Computed values

Q: What does DFT-PBEsol give for rock salt Al0.67Sc0.33N with Ca on 2.08% of the cation sites and Si on 2.08% of the cation sites (stress-free, one quasi-random Al30Sc16SiCaN48 cell) (remark: not checked against measurements)?
A: The lattice constant a is 4.226 Å.